Computed values

alpha-aluminium oxide (space group R-3c, #167), Mg–H complex (Mg_Al–H_i), charge +2, spin 1, about C1 symmetry, nucleus: Al with 6 O at 1.83 to 2.00 Å, 3.26 Å from the atom with the most spin by r²SCAN on HSE06 geometries (remark: the isotropic part lacks core polarization) -> isotropic hyperfine parameter a for ²⁷Al -11.6 MHz, b(²⁷Al) = (A∥ − A_iso)/2 0.45 MHz